When Bi4TeSe3S2 (Cm) is calculated with r2SCAN+D3(BJ), the directionally averaged hole effective mass (harmonic mean) is 0.256 mₑ and the energy relative to the composition-weighted average of Bi2Te2S and Bi2Se2S in their C2/m forms is 3.034 meV/atom.
We ran EV93 on HgZn3SSe3 (Cm, monoclinic) and found that its directionally averaged hole effective mass (harmonic mean) is 0.305 mₑ.
When BaSrSnO4 (Cmc21) is calculated with DFT (LDA), the directionally averaged hole effective mass (harmonic mean) is 2.117 mₑ.
When MgCd2ZnTe4 (Cm, monoclinic) is calculated with HSEsol, the directionally averaged hole effective mass (harmonic mean) is 0.289 mₑ.